1. WMoSe2Te2 in P3m1: HSE06@PBE calculated VBM–CBM gap 1.10 eV
2. gallium(II) telluride (GaTe), sheet, bilayer, 0° twist, Te at the hollow site: LDA calculated VBM–CBM gap 0.79 eV
3. Mo₂TaTi in C2/m: PBE calculated VBM–CBM gap 0.00 eV
4. SbGaSe2S, sheet, two layers, turned 180°, Se over Sb: HSEsol calculated VBM–CBM gap 0.79 eV